DFT (r2SCAN) run on ZnRaO2 (space group P3121) finished: electrons per atom (filled shells, Zn 3d) = 9.9, band centre from the valence band top (filled shells, Zn 3d) = -4.84 eV, electrons per atom (filled shells, O 2p) = 5.4, band centre from the valence band top (filled shells, O 2p) = -1.69 eV
DFT (r2SCAN) run on Au4Sc4La5 (space group I4/m) finished: electrons per atom (filled shells, La 5d) = 2.4, band centre from the Fermi level (filled shells, La 5d) = -1.44 eV, electrons per atom (filled shells, La 4f) = 0.1, band centre from the Fermi level (filled shells, La 4f) = -1.33 eV, electrons per atom (filled shells, Sc 3d) = 1.8, band centre from the Fermi level (filled shells, Sc 3d) = -1.25 eV